DFT results

compound, symmetry, case, method, remark, result
"Si₂Ge≡Si• centre near the HfO2/SiO2/Si0.75Ge0.25(001) interface, Si0.75Ge0.25 pseudomorphically strained to Si", -, "0.4 Å into the Si0.75Ge0.25 from interface 1, the upper (001) face of Si0.75Ge0.25 against SiO2, total charge 0, reaction: Si• + HCl → Si-Cl + H", HISS + transition-state theory with a kT/h prefactor, "one path at one site in one model; the released atom ends up bonded, not free; an end point may not be fully relaxed; not checked against measurements", "common logarithm of the forward rate coefficient in s⁻¹, with zero-point correction, at 125 °C -3.9; common logarithm of the forward rate coefficient in s⁻¹, with zero-point correction, at 400 °C 3.2"
amorphous In-Ga-Zn-O (In:Ga:Zn = 1:3:6), -, "O atom (bonded to 2 Ga and 2 Zn at 1.86 to 2.16 Å), quenched, defect-free, sample ID 5", DFT-r2SCAN, such values missed their lab check; a learned potential made the glass, electric quadrupole coupling constant C_Q of the O-17 nucleus 4.33 MHz; electric-field-gradient (EFG) asymmetry η 0.54
baddeleyite (zirconium dioxide), -, "lead replacing zirconium, charge +1, spin 1/2, about C1 symmetry, nucleus: Zr with 7 O at 2.08 to 2.23 Å, 2.08 Å from the atom with the most spin", r2SCAN on HSE06 geometries, -, quadrupolar coupling constant of ⁹¹Zr -34.3 MHz; net spin within the atom's Voronoi cell -0.018 electrons
(111) CaF2 surface, -, "top Ca atom (originally bonded to 7 F) carrying 2 NMe2 (the surface has 2 F fewer), A = 1.52 nm² per surface cell", r2SCAN+rVV10, a state may be metastable, "atoms-in-molecules (AIM) Bader charge of Ca 1.65 e; sum of the Bader charges of the ligands -1.57 e; outward atomic displacement of Ca 0.11 Å; bond length from the Ca atom to its nearest bonded surface atom 2.34 Å; remaining surface coordination of the Ca atom, ligands excluded 5"
H-terminated Ge(111) (one H per surface Ge atom), -, "etch step (*Ge)GeH2(OH) + H2O(g) → *GeH + GeH2(OH)2(g) (H2O breaking the last Ge-Ge back bond), 1.25 nm² slab model", transition-state theory on RPBE//r2SCAN+rVV10, r2SCAN+rVV10 missed its lab check on barriers, log base 10 of the number of barrier crossings per second per open site from the gas at 25 °C and 1 Torr -22.5; log base 10 of the number of barrier crossings per second per open site from the gas at 250 °C and 1 Torr -11.9; log base 10 of the number of barrier crossings per second per open site from the gas at 600 °C and 1 Torr -6.1
the reaction Ir(C2H4)2(Cp)* → Ir(cyclo[CCHCHCHCH])(C2H4)2* + H* on Ir(111), -, -, optB88-vdW//rev-vdW-DF2, "the same calculation in rev-vdW-DF2 missed its lab check; the barrier may be too low, as DFT didn't follow the whole path; no saddle, as the path falls straight to the products", energy of the highest point on the proposed path relative to the adsorbed reactant 0.18 eV
amorphous ternary oxide containing indium and gallium in a mole ratio of 1 to 5, -, "In atom (bonded to 5 O; to 6 O without the defect; 2.30 Å from the defect) at an O vacancy (charge +2; the missing O was bonded to 1 In and 2 Ga; nearest metals Ga at 2.2 Å, In at 2.3 Å, Ga at 2.7 Å, Ga at 2.9 Å and Ga at 3.3 Å)", DFT-r2SCAN, "not checked against measurements; a learned potential made the glass; without the cell's charged background, about 0.2 eV higher per unit of positive charge; with the core hole its sign may differ", "In 1s BE shift (initial state only) vs. mean In BE of the defect-free film 0.46 eV; ΔEB(In 1s, initial state) with respect to the same site in the defect-free cell 0.64 eV"
"fluorinated m-HfO2(-111), F areal density 18.3 × 10¹⁴ cm⁻²", -, "reaction Hf* + 4 F* + 4 C2H6(g) → Hf vacancy + Hf(C2H5)4(g) + 4 HF(g) at a top Hf atom (originally bonded to 6 F; already out on the surface, 6.3 Å from its lattice site), 1.31 nm² supercell with the surface rebuilt", RPBE//r2SCAN+rVV10, "r2SCAN+rVV10 missed its lab check on which materials etch; the surface has many rebuilt forms, and lower ones may exist; the surface is metastable, as it has a lower form", overall energy of reaction per atom etched 11.04 eV
wurtzite GaN, P63mc, "F on N's site next to In on Ga's site, charge 0", DFT-r2SCAN, such values missed their lab check, "defect-induced change in the 1s binding energy of one nitrogen atom 3.0 Å from the center of the defect (initial-state model, relative to the perfect crystal) -0.17 eV; defect-induced change in the 1s binding energy of one nitrogen atom 3.1 Å from the center of the defect (initial-state model, relative to the perfect crystal) 0.31 eV; initial-state ΔEB(N 1s) w.r.t. perfect crystal (avg. of 2 atoms at r = 3.2 Å from defect center, lower-valued of 2 site types at this r) -0.45 eV; mean N 1s BE shift vs. defect-free bulk in the initial-state approximation (2 atoms 3.2 Å from the defect centre, higher-valued of 2 groups at this distance) 0.29 eV; defect-induced change in the 1s binding energy of one nitrogen atom 3.3 Å from the center of the defect (initial-state model, relative to the perfect crystal) 0.09 eV; average change in nitrogen 1s binding energy from its perfect-crystal value for 2 atoms 3.4 Å from the defect center (initial-state approximation) -0.01 eV"
α-cristobalite SiO2(101) slab with 4.9 single Si–OH groups per square nanometer of surface, -, "reaction O-H* + Si(OMe)4 → O-Si(OMe)3* + MeOH (first ligand exchange), lateral cell size 1.63 nm²", HSE06-D3(BJ)//r2SCAN+rVV10, not checked against measurements, "reactant Ead (negative for exothermic adsorption) -1.14 eV; energy of the separated products relative to the separated reactants -0.80 eV; final-state energy with the by-product desorbed, referenced to the isolated reactants (best site found) -0.97 eV; net energy change for adsorption plus surface reaction, starting from separated reactants and excluding product desorption -0.98 eV; E_des of the gas-phase product 0.18 eV"
monoclinic hafnia, "P21/c, no. 14", "lead replacing hafnium, charge +1, spin 1/2, about C1 symmetry, nucleus: Hf with 7 O at 2.04 to 2.22 Å, 2.17 Å from the atom with the most spin", r2SCAN on HSE06 geometries, the isotropic part lacks core polarization, ¹⁷⁷Hf Fermi contact hyperfine interaction -14.9 MHz; dipolar ¹⁷⁷Hf hyperfine coupling constant T (A∥ = a_iso + 2T) -0.48 MHz
"initially bare anatase TiO2(001), after replacing 10.9 O per nm² by 2 F each", -, "removal of one surface atom as TiF4(g), 1.28 nm² cell", r2SCAN+rVV10, "not checked against measurements; a rebuilt layer, which a real surface needn't reach; an upper bound; the starting surface has a lower form", "removal energy at the easiest site found, with any ligands taken from the surface 1.35 eV"
Ta (tantalum metal), "Im-3m, no. 229", "Pd replacing Ta at a ⟨100⟩ dislocation of edge character, b = ⟨100⟩, line direction ⟨011⟩, slip plane (011), defect spacing of 9.3 Å along the line", r2SCAN on PBEsol geometries, this method missed its lab check, binding energy to the dislocation (positive = attractive) 0.85 eV
antipolar orthorhombic Pbca HfO2 with a scandium cation fraction of 6.25% and a compensating oxygen-vacancy concentration of 1.56% of O sites, -, "epitaxially strained to the (111) plane of the polar phase at -3% biaxial strain, in its own lowest-energy orientation, single Hf30Sc2O63 SQS", r2SCAN+rVV10, not checked against measurements, shortest pseudocubic lattice parameter 4.946 Å; second-longest pseudocubic lattice parameter 5.009 Å; longest pseudocubic lattice parameter 5.162 Å
LaF3(0001), -, "ligand transfer F* + SiBr(CH3)3 → Br* + SiF(CH3)3, which hands Br to a top La atom (originally bonded to 9 F), 1.33 nm² cell", transition-state theory on rev-vdW-DF2//r2SCAN+rVV10, r2SCAN+rVV10 missed its lab check on barriers, "log10 of the rate in s⁻¹ at which a free site reacts over the barrier with the gas at 1 Torr, 150 °C -4.6; log10 of the rate in s⁻¹ at which a free site reacts over the barrier with the gas at 1 Torr, 250 °C -3.8; log10 of the rate in s⁻¹ at which a free site reacts over the barrier with the gas at 1 Torr, 350 °C -3.2; log10 of the rate constant (s⁻¹) from the adsorbed state at 150 °C 2.2; log10 of the rate constant (s⁻¹) from the adsorbed state at 250 °C 3.9; log10 of the rate constant (s⁻¹) from the adsorbed state at 350 °C 5.1"
reaction Ni(CH2CHCH2)2* → Ni(CH2CHCH2)(CH2CCH2)* + H* on Ni-terminated δ-Ni2Si(100) (axes b < a < c) precovered with 6.7 CH3 per nm², -, lateral cell area: 1.05 nm², harmonic transition-state theory on RPBE//rev-vdW-DF2, "the layer rearranges into a higher form than its reference, and a lower one may exist; may be too fast, as any rise to the separated fragments isn't counted", decadic logarithm of the reactive sticking coefficient at 300 °C in the absence of blocking by the layer -22.7
alpha-aluminum oxide, "R-3c, no. 167", "complex formed by yttrium replacing aluminum and the oxygen vacancy, charge -1, spin 1/2, about C1 symmetry, nucleus: Al with 5 O at 1.88 to 2.07 Å, 2.87 Å from the atom with the most spin", DFT-HSE06, -, ²⁷Al CQ -11.4 MHz; EFG asymmetry (Vxx − Vyy)/Vzz 0.27; net spin within the atom's Voronoi cell 0.158 electrons; atomic s spin population ρs (PAW sphere) 0.044 electrons; spin-up minus spin-down p occupation in the atom's PAW sphere 0.032 electrons; d-orbital spin population in the atom's PAW sphere 0.006 electrons
amorphous In-Ga-Zn-O (In:Ga:Zn = 5:1:6), -, "O atom (bonded to 2 In and 2 Zn; 3.49 Å from the defect) at interstitial H (charge +1; as a hydroxyl; nearest metals In at 2.6 Å, In at 2.6 Å, Zn at 2.7 Å, Zn at 2.7 Å and In at 3.0 Å)", LAK on r2SCAN geometries, such values missed their lab check; a learned potential made the glass, electric quadrupole coupling constant C_Q of the O-17 nucleus -2.71 MHz
bond-breaking step that turns adsorbed Si3H8 into adsorbed SiH3SiHSiH3 plus hydrogen adatom on Si/Ti-terminated Ti5Si3(0001), -, -, optB88-vdW//rev-vdW-DF2, not checked against measurements; the program warned about an electronic state, "surface reaction energy ΔE, each adsorbate in its own cell -1.61 eV"
diffusion of the pair of substitutional S and a vacancy on Si sites along the (112)[1-10] symmetric tilt grain boundary in C11b MoSi2, -, -, DFT-r2SCAN, not checked against measurements, E_segr vs the same defect in bulk MoSi2 (<0 = bound) -2.12 eV
the aqueous cleavage of the Si-O bond of Si(OSiH3)(OH)2-OSiH3 (a cluster model of SiO2) by water, -, "1 further explicit water, in pure water, associative path", ωB97M-V/SMD//B3LYP-D4, this method missed its lab check, electronic energy of the reactant complex relative to the isolated reactants -36.4 kJ mol⁻¹; Eel(TS1) − Eel(separated reactants) for Si–O bond formation with 2 H transfers 54.9 kJ mol⁻¹; electronic energy of the intermediate adduct with respect to the isolated reactants 23.3 kJ mol⁻¹; second-step (Si–O bond scission) transition-state electronic energy relative to the reactants at infinite separation 24.5 kJ mol⁻¹; ΔEel(separated reactants → product complex) -22.6 kJ mol⁻¹
wurtzite AlN, P63mc, "B on Al's site next to Ca on Al's site, in its lowest form at each charge", DFT-r2SCAN, not checked against measurements, "Ω_rel for q = -1 with EF at the valence-band maximum 6.3 Å3; V_rel (q = -1, EF = CBM) -0.4 Å3; change in formation energy per unit tensile biaxial strain in the (001) plane for charge state -1 with the Fermi level at the valence band maximum -339 meV/%; minimum ∂E_form/∂ε over orientations, uniaxial tension along [100] with lateral relaxation, charge state -1, Fermi level at Ev -168 meV/%; upper limit over orientations of the formation energy vs. tensile strain slope, uniaxial stress along [100], charge -1, Fermi energy at the valence band edge -26 meV/%"
reaction NiCp2(g) → Ni(s) + 5 C2H2(g), -, -, RPBE//rev-vdW-DF2, "this method missed its lab check, putting depositions too far uphill", "ZPE-uncorrected reaction energy (electronic energies only) 8.73 eV; ΔG_rxn (200 °C, each gas at 1 bar) 5.10 eV; ΔG_rxn (300 °C, each gas at 1 bar) 4.43 eV; ΔG_rxn (400 °C, each gas at 1 bar) 3.76 eV"
GaAs (gallium(III) arsenide), "F-43m, no. 216", "Ga-site P in the core of the 90° Ga-core Shockley partial, Burgers vector 1/6⟨112⟩, line along ⟨110⟩, glide plane (111), core structure: glide set, with the double-period reconstruction, one defect per 16.0 Å of line", HSE06 on r2SCAN geometries, "the same calculation in r2SCAN missed its lab check in Si; includes the potential of a charged line, which depends on the cell", binding energy to the dislocation (positive = attractive) at a Fermi level 0.45 eV above the VBM 1.81 eV; binding energy to the dislocation (positive = attractive) at a Fermi level 1.19 eV above the VBM 1.60 eV
amorphous In-Ga-Zn oxide (In:Ga:Zn = 1:3:2), -, "O atom (bonded to 1 In, 1 Ga and 2 Zn; 3.36 Å from the defect) at an O vacancy (charge 0; the missing O was bonded to 1 In and 2 Ga; nearest metals Ga at 1.8 Å, In at 1.8 Å, Ga at 2.8 Å, Ga at 3.3 Å and Zn at 3.3 Å)", HSE06 on r2SCAN geometries, such values missed their lab check; a learned potential made the glass, electric quadrupole coupling constant C_Q of the O-17 nucleus -2.99 MHz
migration of germanium in the plane of the coincidence interface between Rh(111) and the Ti-terminated (111) face of TiN, -, "periodic interface cell with 16:13 surface cells, 13.9° between the lattices, TiN strain -0.4% × -0.4%", DFT-r2SCAN, "this method missed its lab check; an idealized interface; metastable, as the host can rebuild around the defect", "segregation energy, E_seg, with respect to the most stable bulk site in Rh (negative for attraction) -0.09 eV"
"silicon and cerium co-doped o-Hf0.5Zr0.5O2 (Pbcn), dopant contents 3.12% Si and 3.12% Ce of cation sites", -, "fully relaxed Hf15Zr15SiCeO64 supercell, one special quasi-random structure", DFT-r2SCAN, not checked against measurements, energy relative to the polar orthorhombic Pca2_1 phase 39.1 meV per formula unit
"pristine tetragonal W2N (001), isostructural with β-Mo2N", -, "ordered monolayer of the phosphonic acid C6H7O3P (R-PO(OH)2 → RPO3H* + ½ H2, R = phenyl), surface density 3.64 molecules per nm², 2 in each cell", optB88-vdW on rev-vdW-DF2 geometries, "not checked against measurements; the uncoated surface has a lower, rebuilt form", reaction energy per molecule relative to the uncoated surface and gas-phase molecules (negative = favorable) -4.02 eV
"MgZnO2:Hf (Pmc2₁, No. 26) with Hf substituting for 3.12% of the Zn (6.6×10²⁰ cm⁻³)", -, "atomically ordered alloy, neutral dopants on a regular lattice, r2SCAN cell of the dopant-free crystal, SOC off", TASK on r2SCAN geometries, not checked against measurements, energy of the lowest VBM-derived level in the doped crystal relative to the undoped VBM -0.032 eV; lowest-sublevel spectral weight of the split valence band edge Ev 26 %; ΔE on doping of the 2nd-lowest split VBM level 0.037 eV; VBM spectral weight (second split component from the bottom) 50 %
Ni3Si (trinickel silicide), "Pm-3m, no. 221", "interstitial phosphorus diffusion, along the migration path, P displaces a host Ni atom and occupies its site", r2SCAN + harmonic transition-state theory, "not checked against measurements; the small cell strains the interstitial, raising its energy; the small cell strains the saddle, raising its energy; one saddle of the network is mostly a move of host atoms, with an assumed prefactor; one hop wasn't confirmed by a DFT saddle, so a barrier may be higher; most of the impurity would be trapped at vacancies, so a measured diffusivity would be lower", log10 of the diffusion coefficient in m²/s at 100 °C -14.5; log10 of the diffusion coefficient in m²/s at 400 °C -11.3; log10 of the diffusion coefficient in m²/s at 800 °C -9.8; Arrhenius activation energy Ea of diffusion at 400 °C 0.53 eV; log₁₀ of the diffusivity prefactor in m²/s at 400 °C -7.3
4H-silicon carbide, -, "complex formed by vanadium replacing silicon and the carbon vacancy, 4H polytype, charge 0, spin 1/2, on the hexagonal site of C and the hexagonal site of Si, about Cs symmetry, nucleus: Si with 3 C at 1.88 to 1.93 Å, 2.72 Å from the atom with the most spin", DD-PBE0 on HSE06 geometries, the isotropic part lacks core polarization, isotropic hyperfine interaction with the ²⁹Si nucleus 171 MHz; anisotropic part b of the silicon-29 hyperfine interaction (where A∥ = a + 2b) 17.0 MHz
low-density a-InGaZnO4 (ρ = 5.24 g/cm³), -, "Zn atom (neighbours O at 1.88 and 1.89 Å; H at 1.56 Å; nearest metal Zn at 2.93 Å; 1.56 Å from the defect) at an O vacancy with one H 2.5 Å away (charge 0; as H on metal; the missing O was bonded to 1 Ga and 2 Zn; the metals nearest to the vacant site are Ga at 1.7 Å, Zn at 1.8 Å, Zn at 2.2 Å, Ga at 3.5 Å and Zn at 3.6 Å)", HSE06 on r2SCAN geometries, a learned potential made the glass; this form is never the stable one in HSE06, s contribution to the local spin moment in the PAW sphere -0.002 electrons; on-site p spin magnetisation within the PAW radius 0.006 electrons; d-orbital spin population in the atom's PAW sphere 0.007 electrons